DFT results

compound & symmetry & case & functional & remark & result \\
\hline
actinium copper fluoride (AcCuF$_{6}$) & R-3m & - & r2SCAN meta-GGA & not the ground state & maximum atom-resolved spin moment 1.162 Bohr magnetons \\
SiSn & P-3m1 & +2% [11-20] uniaxial strain & HSE06 hybrid DFT & - & lattice parameter a 4.243 Å; lattice parameter c 13.85 Å; calculated density 4.461 g/cc; mean nearest-neighbor separation 2.535 Å; minimum first-shell distance around Si 2.343 Å; maximum first-shell bond length around silicon 2.618 Å \\
Pt$_{8}$SeS$_{7}$ & P1 & +1.6% [010] uniaxial strain & GFN1-xTB (tight binding) & - & calculated E$_{g}$ (direct) 0.362 eV \\
CH$_{2}$N$_{4}$ & P1 & - & DFT-LDA & doubtful & harmonic mean of the directional hole effective masses 3.108 m_e \\
YCuO3 & R-3c & +1.6% biaxial strain in the (0001) plane, other dimensions held & r2SCAN meta-GGA & - & D(E) averaged from about 0.2 eV below to about 0.2 eV above E$_{F}$ 0.244 states/eV per atom; elastic strain energy 7.802 meV atom⁻¹; mean in-plane normal stress in the tension-positive convention 7.070 GPa \\
CdHg4Se2Te3 & I-4m2 & - & SG4 & without LO-TO splitting & highest optical phonon frequency at Γ 157 cm-1 \\
hexagonal palladium silicide & - & +1.5% [11-20] uniaxial strain & HSE06 hybrid DFT & - & D(E) averaged from about 0.2 eV below to about 0.2 eV above E$_{F}$ 0.162 states/eV per atom; elastic strain energy 0.943 meV atom⁻¹; uniaxial tensile stress (negative in compression) 1.442 GPa \\
copper gallium telluride (Cu$_{3}$GaTe$_{4}$) & I-42m & with the lattice vectors of Ag$_{3}$GaTe$_{4}$ & PET-OMat-S (machine-learned potential) & - & incompressibility 21 GPa \\
C$_{8}$H$_{7}$BrSe$_{2}$ & P-1 & - & r²SCAN+D3(BJ) & - & average electron effective mass 2.30 m_e \\
Sc$_{6}$NiPt$_{3}$Cu$_{6}$ intermetallic & P-6 & P = 1.5 GPa & DFT (PBEsol) & - & D(E) averaged from about 0.4 eV below to about 0.4 eV above E$_{F}$ 0.694 states/eV per atom \\
TiPt3SiGe & P-6m2 & - & DFT-LDA & doubtful: the smearing may have much effect on the result & D(E) averaged from about 0.2 eV below to about 0.2 eV above E$_{F}$ 0.701 states/eV per atom; maximum atom-resolved spin moment 0.000 Bohr magnetons \\
RuCu$_{3}$Al$_{4}$ intermetallic & P4/mmm & - & DFT (PBEsol) & - & mean atomic volume 13 A^3/atom \\